DFT results

## InBi (P4/nmm), (101) surface, 6.9 Å film
r2SCAN results
remark: doubtful
density of states within about 0.2 eV of the Fermi level: 0.163 states/eV per atom

## orthorhombic PbCd2Te3 (Pmn2_1, No. 31)
HSE06 results
theoretical widest gap near the Fermi level: 1.827 eV
theoretical gap between filled and empty levels: 1.827 eV

## tetragonal IrCuAl6 (P4/mmm, No. 123)
r²SCAN+rVV10 results
density of states within about 0.4 eV of the Fermi level: 0.382 states/eV per atom

## cubic ScAgCuAl (F-43m, No. 216)
PBEsol results
density of states within about 0.4 eV of the Fermi level: 0.402 states/eV per atom

## NbTe2, sheet
vdW-DF3-opt2 results
work function: 5.3 eV

## trigonal ordered Hf0.5Zr1.5C (P-3m1, No. 164), substitutional Ta on the Hf site (TaHf), 16.7% Ta
r2SCAN results
lattice constant a: 6.615 Å
lattice constant c: 5.394 Å
mean distance from the doped site to its 3 nearest neighbours: 2.177 Å
change in volume per atom: -0.928 %

## orthorhombic Sc2InF7 (Cmmm, No. 65), neutral F interstitial (F_{i}), 30-atom cell
HSE06 results
largest shift of a host atom: 1.190 Å

## trigonal Ru2RhAl3(10-10) surface (P-3m1, No. 164), 10.9 Å film
HSE06 results
work function: 4.5 eV

## In2Ga2SSe3 (Pm), neutral Ga vacancy (next to 1 Ga, 2 S and 1 Se), 32-atom cell
rVV10 results
theoretical gap between filled and empty levels: 0.000 eV

## monoclinic ordered ZrSe0.25S0.75 (C2, No. 5)
PBEsol results
volume: 18 Å³ per atom

## tetragonal WO3 (P4/ncc, No. 130), substitutional Co on the W site (CoW), 1 in 8
AM05+U results
net spin moment of the cell: 3.001 μB
largest spin moment on one atom: 0.939 μB

## rhombohedral ScGa2CrO6 (R3, No. 146)
r2SCAN results
net moment: 0.3 μB per atom

## monoclinic Hf3NbAl8 (Cm, No. 8), substitutional Ga on the Al site (GaAl) (site 2 of 4), 1 in 24
WC results
remark: doubtful: it includes the strain energy of another functional's geometry
substitution energy: 0.0 eV

## monoclinic Sr2HfPbO6(010) surface (P2_1/c, No. 14), 11.8 Å film
TASK results
ionization potential: 6.1 eV

## triclinic ordered Al0.75Ga0.25PS3Se (P1, No. 1)
PBEsol results
energy of formation: -0.5 eV per atom

## tetragonal ScFeSi(100) surface (I4/mmm, No. 139), 5.8 Å film
PBEsol results
surface energy: 2.3 J/m²

## orthorhombic Mn5Fe3 (Cmmm, No. 65), neutral Fe vacancy (VFe) (next to 4 Fe and 8 Mn), 32-atom cell
PBEsol results
remark: doubtful: the cells may be in different spin or electronic states, so their differences needn't come from the stated change
density of states within about 0.4 eV of the Fermi level: 1.220 states/eV per atom
spin polarisation near the Fermi level: -3.87 %
net spin moment of the cell: 2.425 μB
largest spin moment on one atom: 1.643 μB

## triclinic W2VMoS2Te5Se (P1, No. 1)
r²SCAN+D3(BJ) results
volume: 23 Å³ per atom

## orthorhombic Ta5Nb6Pd (Immm, No. 71)
HSE06 results
density of states within about 0.4 eV of the Fermi level: 0.801 states/eV per atom

## cubic MnFe2Ge(110) surface (Fm-3m, No. 225), 6.0 Å film
PBEsol results
remark: doubtful
net moment: 0.3 μB per atom

## orthorhombic ordered In0.5Al0.5As0.5Sb0.5(110) surface (Pmn2_1, No. 31), 3.7 Å film
PET-OMAD-S (machine-learned potential) results
surface energy: 0.5 J/m²

## PtPd4Ni4 (I4/mmm), (110) surface, 11.3 Å film
PBEsol results
density of states within about 0.2 eV of the Fermi level: 1.558 states/eV per atom
spin polarisation near the Fermi level: -67.15 %
largest spin moment on one atom: 0.875 μB

## monoclinic Y3Zn2Si4(010) surface (C2/m, No. 12), 8.1 Å film
r²SCAN+D3(BJ) results
work function: 4.1 eV

## rhombohedral Mg3Ag2Al7 (R-3m, No. 166), substitutional Si on the Al site (SiAl) (7-fold site), 1 in 28
optB88-vdW results
remark: doubtful
density of states within about 0.4 eV of the Fermi level: 0.341 states/eV per atom

## SnSi3C2Ge2 (C2), neutral Si vacancy (site 2 of 2), 32-atom cell
HSE06 results
theoretical widest gap near the Fermi level: 0.254 eV
theoretical gap between filled and empty levels: 0.000 eV

## rhombohedral Ag3Cu4 (R3, No. 146)
r2SCAN results
lattice constant a: 7.156 Å
lattice constant c: 6.652 Å

## orthorhombic CoPSe(001) surface (Pbca, No. 61), 11.1 Å film
PBEsol results
ionization potential: 4.9 eV

## tetragonal ordered KMgAs0.5Sb0.5 (P4mm, No. 99)
r2SCAN results
volume: 29 Å³ per atom

## tetragonal SrPt2GaAl (I-4m2, No. 119), substitutional Ir on the Pt site (IrPt), 1 in 10
HISS results
density of states within about 0.4 eV of the Fermi level: 0.365 states/eV per atom

## monoclinic Tl4ZrTe4(110) surface (C2/m, No. 12), 4.0 Å film
HISS+SOC results
electron affinity: 3.3 eV

## orthorhombic Rb2TiF5 (Immm, No. 71)
optB88-vdW results
density of states within about 0.2 eV of the Fermi level: 0.347 states/eV per atom
spin polarisation near the Fermi level: 100 %
largest spin moment on one atom: 0.896 μB

## monoclinic InGaSe3 (Cc, No. 9), neutral Se vacancy (VSe) (next to 1 Ga and 1 In), 30-atom cell, from the pure elements
LDA results
remark: doubtful: it includes the strain energy of another functional's geometry
defect formation energy: 1.4 eV